Computed values

Sr4AsI5 [C2/m]; HSE; formation energy: -1.79 eV/atom
Zr4TlC3 [P63/mmc]; r²SCAN; volume: 15.8 Å3/atom
Ca2Ni3O8 [C2/m]; an optimally tuned hybrid; calculated bandgap: 2.14 eV
PdTeICl [P-1]; HSE; calculated lowest direct bandgap: 1.03 eV
Ca4IrO6 [R-3c]; r²SCAN, with independent particles; thin-film extinction coefficient (k) at λ = 365 nm: 0.25; n (film, λ = 365 nm): 2.29
CdZnS2 [P-4m2]; r²SCAN+rVV10; maximum directional lattice thermal conductivity at room temperature from the Boltzmann transport equation with r2SCAN: 13.99 W/(m K)
CsCuAu2S2 [C2/m]; HSE; calculated bandgap: 2.41 eV
LuBi2O4Cl [P4/mmm]; BSE on r²SCAN; chlorine K-edge XANES linear dichroic signal: 0.08 Mb; E_CBM − E_peak for the first Cl K-edge XANES peak (BSE): -2.2 eV
Cu2NiO4 [C2/c]; r²SCAN+U; bulk modulus K: 147 GPa
TiTa6Mo5 [P4/mmm]; r²SCAN+rVV10; volume: 16.6 Å3/atom
HfSi2O6 [C2/c]; HSE; calculated bandgap: 7.44 eV
chalcopyrite cadmium silicon arsenide [I-42d]; AMSET without the carriers' screening of phonons (r²SCAN's bands fitted to HSE06's, with spin-orbit coupling); hole mobility at 600 K (AMSET): 92 cm²/Vs; maximum p-type power factor at 600 K from AMSET: 26.7 μW/(cm K²); AMSET thermopower at 600 K for 10¹⁹ cm⁻³ hole doping: 325 μV/K; peak p-type ZT at 600 K with an assumed lattice thermal conductivity: 0.69; AMSET hole mobility along the second-best axis at 600 K: 78 cm²/Vs; intrinsic hole–polar-phonon scattering rate at 600 K: 42.7 per ps
lithium tellurate(100) surface [P4122]; r²SCAN (remark: may be polar); E_surf: 1.15 J m⁻²
Zr3TaC4 [Pm-3m]; r²SCAN; G: 197 GPa; Young's modulus: 471 GPa
Ca3In2O6(001) surface [Pmc21]; r²SCAN; E_surf: 1.33 J m⁻²
Li6Y(BO3)3 [P21/c]; r²SCAN; crystal density: 2.73 g/cm^3; signed distance to the hull of all other phases (positive above): 5 meV/atom; cohesive energy: 5.71 eV/atom